| crystal | space group | system | method | remark | distance between Ru and its nearest neighbor O in the +4 charge state [Å] |
|---|---|---|---|---|---|
| MgAl2O4 spinel | Fd-3m | interstitial Ru | DFT-HSE06 | the guest may have taken a host atom's site | 1.94 |